Simulation summary

At the ωB97M-V//ωB97X-D3(BJ) level, the homogeneous gas reaction WBr5 + SiHCl → W(SiHBrCl)Br4 (bond insertion) (remark: this method missed its lab check on transition metals' reaction enthalpies; strong spin-orbit coupling is left out; the bond is only partly broken in the product) shows a ΔrH(298 K) of -221.9 kJ/mol, a free enthalpy of reaction ΔrG at 100 °C and 1 bar of -154.8 kJ/mol, a free enthalpy of reaction ΔrG at 200 °C and 1 bar of -136.3 kJ/mol, a free enthalpy of reaction ΔrG at 300 °C and 1 bar of -117.7 kJ/mol and a free enthalpy of reaction ΔrG at 400 °C and 1 bar of -99.3 kJ/mol. At the PBE0-D3(BJ)//ωB97X-D3(BJ) level, the gas-phase protolysis of Rh(hfac)(CO)2 by N2H4 to Rh(NH2NH)(CO)2 + H(hfac) (Hhfac: hexafluoroacetylacetone (enol), hfac: hexafluoroacetylacetonate) (remark: the same calculation in ωB97M-V missed its lab check on transition metals' reaction enthalpies) shows a ΔrH(298 K) of 68.4 kJ/mol. According to CCSD(T)//ωB97X-D3(BJ), the bimolecular gas-phase exchange Ga(CH3)3 + SiCl(CH3)3 → Ga(CH3)2Cl + Si(CH3)4 (remark: not checked against measurements) has a ΔrH(298 K) of -36.1 kJ/mol. According to ωB97M-V//ωB97X-D3(BJ), the gas-phase abstraction Sc(N(CH3)2)3 + NH2 → Sc(CH3NCH2)(N(CH3)2)2 + NH3 (remark: this method missed its lab check on transition metals' reaction enthalpies) has a ΔrH(298 K) of -107.6 kJ/mol, a free enthalpy of reaction ΔrG at 100 °C and 1 bar of -112.0 kJ/mol, a free enthalpy of reaction ΔrG at 200 °C and 1 bar of -113.2 kJ/mol, a free enthalpy of reaction ΔrG at 300 °C and 1 bar of -114.4 kJ/mol and a free enthalpy of reaction ΔrG at 400 °C and 1 bar of -115.6 kJ/mol. According to PW6B95-D3(BJ)//ωB97X-D3(BJ), the gas-phase reaction SiH(CH3)2(NH2) + NH3 → SiH(CH3)(NH2)2 + CH4 has a ΔrH(298 K) of -67.4 kJ/mol. At the ωB97M-V//ωB97X-D3(BJ) level, the gas-phase reaction TaH3(CH3O)2 + H2 → TaH4(CH3O) + CH3OH (remark: this method missed its lab check on transition metals' reaction enthalpies) shows a ΔrH(298 K) of 200.0 kJ/mol, a free enthalpy of reaction ΔrG at 100 °C and 1 bar of 183.5 kJ/mol, a free enthalpy of reaction ΔrG at 200 °C and 1 bar of 178.4 kJ/mol, a free enthalpy of reaction ΔrG at 300 °C and 1 bar of 173.3 kJ/mol and a free enthalpy of reaction ΔrG at 400 °C and 1 bar of 168.3 kJ/mol. According to PW6B95-D3(BJ)//ωB97X-D3(BJ), the gas-phase abstraction Cu(P(CH3)3)(acac) + OH → Cu(CH3C(O)CHC(CH2)O)(P(CH3)3) + H2O (acac: acetylacetonate) (remark: the same calculation in ωB97M-V missed its lab check on transition metals' reaction enthalpies) has a ΔrH(298 K) of -98.1 kJ/mol. According to ωB97M-V//ωB97X-D3(BJ), the gas-phase ligand exchange ScCp2Cl + Zn(C2H5)2 → Sc(C2H5)Cp2 + Zn(C2H5)Cl (remark: not checked against measurements) has a ΔrH(298 K) of 57.4 kJ/mol, a free enthalpy of reaction ΔrG at 100 °C and 1 bar of 65.1 kJ/mol, a free enthalpy of reaction ΔrG at 200 °C and 1 bar of 66.6 kJ/mol, a free enthalpy of reaction ΔrG at 300 °C and 1 bar of 68.0 kJ/mol and a free enthalpy of reaction ΔrG at 400 °C and 1 bar of 69.3 kJ/mol. According to CCSD(T)//ωB97X-D3(BJ), the bimolecular gas-phase exchange RuHF4 + BH3 → RuH2F3 + BH2F (remark: not checked against measurements; a species has a lower, rearranged form; a species is a high-lying doublet, not what would really form) has a ΔrH(298 K) of -58.3 kJ/mol. According to ωB97M-V//ωB97X-D3(BJ), the gas-phase ligand exchange SiBr2(CH3)2 + Al(CH3)3 → SiBr(CH3)3 + Al(CH3)2Br (remark: not checked against measurements) has a ΔrH(298 K) of -80.0 kJ/mol, a free enthalpy of reaction ΔrG at 100 °C and 1 bar of -79.8 kJ/mol, a free enthalpy of reaction ΔrG at 200 °C and 1 bar of -80.1 kJ/mol, a free enthalpy of reaction ΔrG at 300 °C and 1 bar of -80.4 kJ/mol and a free enthalpy of reaction ΔrG at 400 °C and 1 bar of -80.8 kJ/mol. According to ωB97M-V//ωB97X-D3(BJ), the gas-phase ligand exchange MoCl4 + Al(C2H5)3 → Mo(C2H5)Cl3 + Al(C2H5)2Cl (remark: not checked against measurements) has a ΔrH(298 K) of -82.6 kJ/mol, a free enthalpy of reaction ΔrG at 100 °C and 1 bar of -89.8 kJ/mol, a free enthalpy of reaction ΔrG at 200 °C and 1 bar of -92.0 kJ/mol, a free enthalpy of reaction ΔrG at 300 °C and 1 bar of -94.2 kJ/mol and a free enthalpy of reaction ΔrG at 400 °C and 1 bar of -96.6 kJ/mol. According to PBE0-D3(BJ)//ωB97X-D3(BJ), the gas-phase reaction SiF(NH2)3 + NH3 → Si(NH2)4 + HF has a ΔrH(298 K) of 89.2 kJ/mol. According to PW6B95-D3(BJ)//ωB97X-D3(BJ), the gas-phase protolysis CoCl2 + (CH3)2NNH2 → Co(CH3N(CH3)NH)Cl + HCl (remark: the same calculation in ωB97M-V missed its lab check on transition metals' reaction enthalpies) has a ΔrH(298 K) of 61.1 kJ/mol. According to PW6B95-D3(BJ)//ωB97X-D3(BJ), the vapor-phase oxidative addition (OA) step PtCl2(CO)2 + PH3 → PtH(PH2)Cl2(CO)2 (remark: the same calculation in ωB97M-V missed its lab check on transition metals' reaction enthalpies) has a ΔrH(298 K) of 82.4 kJ/mol. At the r²SCAN-D4//ωB97X-D3(BJ) level, the vapor-phase oxidative addition (OA) step RuCl2(CO)2 + CH3OH → RuH(CH3O)Cl2(CO)2 (remark: the same calculation in ωB97M-V missed its lab check on transition metals' reaction enthalpies) shows a ΔrH(298 K) of 70.9 kJ/mol. According to r²SCAN-D4//ωB97X-D3(BJ), the gas-phase reaction In(CH3)Cl2 + HCl → InCl3 + CH4 has a ΔrH(298 K) of -105.1 kJ/mol. At the PBE0-D3(BJ)//ωB97X-D3(BJ) level, the gas-phase reaction CuI + HN(CH3)2 → Cu(N(CH3)2) + HI (remark: the same calculation in ωB97M-V missed its lab check on transition metals' reaction enthalpies) shows a ΔrH(298 K) of 191.8 kJ/mol. At the PW6B95-D3(BJ)//ωB97X-D3(BJ) level, the gas-phase protolysis SiF(OCH3)3 + HF → SiF2(OCH3)2 + CH3OH shows a ΔrH(298 K) of -35.4 kJ/mol. According to ωB97M-V//ωB97X-D3(BJ), the homogeneous gas reaction TaCl5 + GeH3 → TaCl4 + GeH3Cl (abstraction route) (remark: this method missed its lab check on transition metals' reaction enthalpies; strong spin-orbit coupling is left out) has a ΔrH(298 K) of -66.6 kJ/mol, a free enthalpy of reaction ΔrG at 100 °C and 1 bar of -73.4 kJ/mol, a free enthalpy of reaction ΔrG at 200 °C and 1 bar of -75.0 kJ/mol, a free enthalpy of reaction ΔrG at 300 °C and 1 bar of -76.4 kJ/mol and a free enthalpy of reaction ΔrG at 400 °C and 1 bar of -77.7 kJ/mol. At the PW6B95-D3(BJ)//ωB97X-D3(BJ) level, the gas-phase reaction MoCl3I2 + HI → MoCl2I3 + HCl (remark: the same calculation in ωB97M-V missed its lab check on transition metals' reaction enthalpies) shows a ΔrH(298 K) of -8.6 kJ/mol. According to PBE0-D3(BJ)//ωB97X-D3(BJ), the protolytic ligand substitution of ZrCl4(g) with CH3CH(CH3)OH(g) that produces Zr(CH3CH(CH3)O)Cl3(g) and releases HCl(g) (remark: the same calculation in ωB97M-V missed its lab check on transition metals' reaction enthalpies) has a ΔrH(298 K) of -9.2 kJ/mol. At the r²SCAN-D4//ωB97X-D3(BJ) level, the gas-phase reaction Al(CH3O)Cl2 + CH3OH → Al(CH3O)2Cl + HCl shows a ΔrH(298 K) of 20.6 kJ/mol. At the PBE0-D3(BJ)//ωB97X-D3(BJ) level, the gas-phase abstraction Ti(N(CH3)2)2Cl2 + CH3 → Ti(CH3NCH2)(N(CH3)2)Cl2 + CH4 (remark: the same calculation in ωB97M-V missed its lab check on transition metals' reaction enthalpies) shows a ΔrH(298 K) of -102.0 kJ/mol. According to PBE0-D3(BJ)//ωB97X-D3(BJ), the gas-phase oxidative addition Cu(hfac) + SiH2Cl2 → Cu(SiH2Cl)(hfac)Cl (hfac: hexafluoroacetylacetonate) (remark: the same calculation in ωB97M-V missed its lab check on transition metals' reaction enthalpies; a species has a lower, rearranged form; a species is a high-lying triplet, not what would really form) has a ΔrH(298 K) of 141.4 kJ/mol.